Simulation summary

1. pristine Cu(111), reaction [C2H3O2]* + HfI4 → I* + [C2H3O2]HfI3* at a full inhibitor layer of acetic acid (bound by AcOH → C2H3O2* + ½ H2; 6.7 per nm²), less one molecule per cell,, cell footprint 1.48 nm², gas pressure set to 10 Pa: transition-state theory on rev-vdW-DF2//r2SCAN+rVV10 (remark: not checked against measurements; from a constrained structure, not a true saddle; the top may be a constrained point on the way into the layer; with estimated vibrations) log10(r_net / s⁻¹) per site at 150 °C, competing reactions neglected -4.4, log10(r_net / s⁻¹) per site at 250 °C, competing reactions neglected -3.5, log10(r_net / s⁻¹) per site at 350 °C, competing reactions neglected -2.9
2. pristine Ru(0001), reaction Ru(EtCp)(dmpd) → C14H19Ru* + H* (by C-H scission; Ru(EtCp)(dmpd) = (2,4-dimethylpentadienyl)(ethylcyclopentadienyl)ruthenium) at a full inhibitor layer of pyridine (bound by pyridine → pyridine*; 2.5 per nm²), cell footprint 1.57 nm², gas pressure set to 10 Pa: transition-state theory on r2SCAN+rVV10 (remark: not checked against measurements; assumes that the H is carried off; with estimated vibrations) log10(r_net / s⁻¹) per site at 150 °C, competing reactions neglected -10.4, log10(r_net / s⁻¹) per site at 250 °C, competing reactions neglected -8.6, log10(r_net / s⁻¹) per site at 350 °C, competing reactions neglected -7.4
3. a-Si3N4 with an areal density of 4.3 per nm² for NH2 and 4.3 per nm² for NH, reaction N-H* + Hf(MeCp)2Me2 → N-Hf(MeCp)2Me* + CH4 (Hf(MeCp)2Me2 = dimethylbis(methylcyclopentadienyl)hafnium) at a full inhibitor layer of acetylacetone (enol) (bound by Hacac + NH2* → C5H7O2* + NH3; 3.4 per nm²), less one molecule per cell,, cell footprint 1.16 nm², gas pressure set to 10 Pa: transition-state theory on ωB97M-V//r2SCAN+rVV10 (remark: not checked against measurements; a spectator ligand has slipped on or left its metal; its edge-sharing tetrahedra may be unusually reactive; one patch of a glass that a learned potential made; the slab has a lower form; with estimated vibrations) log10(r_net / s⁻¹) per site at 150 °C, competing reactions neglected -21.8, log10(r_net / s⁻¹) per site at 250 °C, competing reactions neglected -18.3, log10(r_net / s⁻¹) per site at 350 °C, competing reactions neglected -15.9
4. a-SiO2 slab with 4.1 surface OH per nm², reaction O-H* + Ru(EtCp)(NC4H4) → O-Ru(EtCp)* + pyrrole (Ru(EtCp)(NC4H4) = (ethylcyclopentadienyl)(pyrrolyl)ruthenium), cell footprint 1.45 nm², gas pressure set to 10 Pa: transition-state theory on ωB97M-V//r2SCAN+rVV10 (remark: r2SCAN+rVV10 missed its lab check on sticking probabilities; a lower path may exist; an upper limit; one patch of a glass that a learned potential made; the slab has a lower form) log10(r_net / s⁻¹) per site at 150 °C, competing reactions neglected -4.9, log10(r_net / s⁻¹) per site at 250 °C, competing reactions neglected -1.5, log10(r_net / s⁻¹) per site at 350 °C, competing reactions neglected -0.8, log10(r_net / s⁻¹) per site at 450 °C, competing reactions neglected -0.5
5. pristine W(110), reaction HfCl4 → HfCl3* + Cl* at a full inhibitor layer of diethyl sulfide (bound by Et2S → C2H5S* + C2H5*; 2.7 per nm²), less one molecule per cell,, cell footprint 1.48 nm², gas pressure set to 10 Pa: transition-state theory on rev-vdW-DF2//r2SCAN+rVV10 (remark: not checked against measurements; the product can fall back, so it assumes a further step that takes 1 s; with estimated vibrations) log10(r_net / s⁻¹) per site at 150 °C, competing reactions neglected -3.0, log10(r_net / s⁻¹) per site at 250 °C, competing reactions neglected -2.4, log10(r_net / s⁻¹) per site at 350 °C, competing reactions neglected -1.9
6. a-HfO2 slab with 6.7 surface OH per nm², reaction Hf(NMe2)4 → HfC8H24N4(H)* (in which the surface's O-H bond parts, with what it took from the surface in brackets; Hf(NMe2)4 = tetrakis(dimethylamido)hafnium) at a full inhibitor layer of butylphosphonic acid (bound by BuPO3H2 + OH* → PC4H10O3* + H2O; 3.3 per nm²), less one molecule per cell,, cell footprint 1.19 nm², gas pressure set to 10 Pa: transition-state theory on rev-vdW-DF2//r2SCAN+rVV10 (remark: not checked against measurements; from a constrained structure, not a true saddle; one patch of a glass that a learned potential made; the product can fall back, so it assumes a further step that takes 1 s; with estimated vibrations) log10(r_net / s⁻¹) per site at 150 °C, competing reactions neglected -5.2, log10(r_net / s⁻¹) per site at 250 °C, competing reactions neglected -8.2, log10(r_net / s⁻¹) per site at 350 °C, competing reactions neglected -10.2
7. pristine Mo(110), reaction [C2H3O]* + Ru(EtCp)2 → EtCp* + [C2H3O]Ru(EtCp)* (Ru(EtCp)2 = bis(ethylcyclopentadienyl)ruthenium) at a full inhibitor layer of acetic acid (bound by AcOH → C2H3O* + O* + ½ H2; 3.9 per nm²), cell footprint 1.54 nm², gas pressure set to 10 Pa: transition-state theory on rev-vdW-DF2//r2SCAN+rVV10 (remark: not checked against measurements; a product has no bond to the surface, and might desorb; an unconfirmed saddle; its electronic state is in doubt; the product can fall back, so it assumes a further step that takes 1 s; with estimated vibrations) log10(r_net / s⁻¹) per site at 150 °C, competing reactions neglected -28.9, log10(r_net / s⁻¹) per site at 250 °C, competing reactions neglected -26.1, log10(r_net / s⁻¹) per site at 350 °C, competing reactions neglected -24.2
8. bare TiN(100), reaction MoO2Cl2 → MoO2Cl* + Cl* at a full inhibitor layer of ethanethiol (bound by EtSH → C2H5S* + ½ H2; 5.0 per nm²), 1.78 nm² cell, gas at 10 Pa: transition-state theory on optB88-vdW//r2SCAN+rVV10 (remark: not checked against measurements; from a constrained structure, not a true saddle; other bonds change too; the product can fall back, so it assumes a further step that takes 1 s; with estimated vibrations) log10(r_net / s⁻¹) per site at 250 °C, competing reactions neglected 1.9, log10(r_net / s⁻¹) per site at 400 °C, competing reactions neglected -1.7, log10(r_net / s⁻¹) per site at 550 °C, competing reactions neglected -3.9
9. a-Al2O3 slab with 7.2 surface OH per nm², reaction O-H* + MoCp2H2 → O-MoH2(C5H5)* + CpH (MoCp2H2 = bis(cyclopentadienyl)dihydridomolybdenum) at a full inhibitor layer of aniline (bound by aniline + OH* → C6H6N* + H2O; 4.5 per nm²), less one molecule per cell,, cell footprint 1.11 nm², gas pressure set to 10 Pa: transition-state theory on HSE06-D3(BJ)//r2SCAN+rVV10 (remark: not checked against measurements; from a constrained structure, not a true saddle; one patch of a glass that a learned potential made; the final products' energy is unknown; the slab has a lower form; with estimated vibrations) log10(r_net / s⁻¹) per site at 150 °C, competing reactions neglected -67.4, log10(r_net / s⁻¹) per site at 250 °C, competing reactions neglected -54.7, log10(r_net / s⁻¹) per site at 350 °C, competing reactions neglected -46.0